Cu$_{2}$YGaS$_{4}$ in I-4, tetragonal by PBEsol -> calculated minimum vertical band gap 1.335 eV
CuAlNCl in R3m, rhombohedral by PET-OMat-S (machine-learned potential) -> formation energy from the elements -0.11 eV/atom
cubic diamond (carbon) by PBEsol0 -> calculated energy band gap 6.14 eV [observed: band gap 5.5 eV (diamond, 300 K)]
Li$_{3}$P (trilithium phosphide) in Fm-3m, cubic by PBEsol -> crystallographic density D$_{x}$ 1.646 g/cc, a 5.935 Å [observed: Li3P (hexagonal, P63/mmc): density 1.43 g/cm³]